the vapour-phase ligand metathesis Ru(CH2CHCH2)2(1,5-C8H12) + BH3 → RuH(CH2CHCH2)(1,5-C8H12) + BH2CH2CHCH2 (cod: 1,5-cyclooctadiene) was studied in transition-state theory with Eckart tunneling on PW6B95-D3(BJ)//ωB97X-D3(BJ) (remark: not checked against measurements; one step's saddle wasn't found in DFT), where its log10 of the high-pressure-limit rate constant (cm³ molecule⁻¹ s⁻¹) at 100 °C equals -18.7, its log10 of the high-pressure-limit rate constant (cm³ molecule⁻¹ s⁻¹) at 200 °C equals -17.6, its log10 of the high-pressure-limit rate constant (cm³ molecule⁻¹ s⁻¹) at 300 °C equals -16.9 and its log10 of the high-pressure-limit rate constant (cm³ molecule⁻¹ s⁻¹) at 400 °C equals -16.3.

Within transition-state theory with Eckart tunneling on PBE0-D3(BJ)//ωB97X-D3(BJ), the gas-phase silylation TaH3Cp2 + Si2H6 → TaH2(SiH3)Cp2 + SiH4 (remark: not checked against measurements) is found to have a log10 of the high-pressure-limit rate constant (cm³ molecule⁻¹ s⁻¹) at 100 °C of -38.6, a log10 of the high-pressure-limit rate constant (cm³ molecule⁻¹ s⁻¹) at 200 °C of -33.6, a log10 of the high-pressure-limit rate constant (cm³ molecule⁻¹ s⁻¹) at 300 °C of -30.3 and a log10 of the high-pressure-limit rate constant (cm³ molecule⁻¹ s⁻¹) at 400 °C of -27.9.

the protolytic elimination of HBr from MoO2Br2 + CH3SH to form MoO2(CH3S)Br in the gas phase was studied in transition-state theory with Eckart tunneling on r2SCAN-D4//ωB97X-D3(BJ) (remark: the same calculation in ωB97M-V missed its lab check on rates), where its log10 of the high-pressure-limit rate constant (cm³ molecule⁻¹ s⁻¹) at 100 °C equals -21.3, its log10 of the high-pressure-limit rate constant (cm³ molecule⁻¹ s⁻¹) at 200 °C equals -19.9, its log10 of the high-pressure-limit rate constant (cm³ molecule⁻¹ s⁻¹) at 300 °C equals -18.9 and its log10 of the high-pressure-limit rate constant (cm³ molecule⁻¹ s⁻¹) at 400 °C equals -18.2.

Within transition-state theory with Eckart tunneling on r2SCAN-D4//ωB97X-D3(BJ), the protolytic elimination of H2 from GeHF3 + HF to form GeF4 in the gas phase (remark: the same calculation in ωB97M-V missed its lab check on rates) is found to have a log10 of the high-pressure-limit rate constant (cm³ molecule⁻¹ s⁻¹) at 100 °C of -30.8, a log10 of the high-pressure-limit rate constant (cm³ molecule⁻¹ s⁻¹) at 200 °C of -27.1, a log10 of the high-pressure-limit rate constant (cm³ molecule⁻¹ s⁻¹) at 300 °C of -24.6 and a log10 of the high-pressure-limit rate constant (cm³ molecule⁻¹ s⁻¹) at 400 °C of -22.8.